r2SCAN run on Co₂Cr₃NiO₈ in No. 166 finished: largest spin moment on one atom = 2.800 μB
PBE run on SnMoO4 in Cmmm, +0.5% biaxial strain in the (001) plane finished: volume = 12 Å³ per atom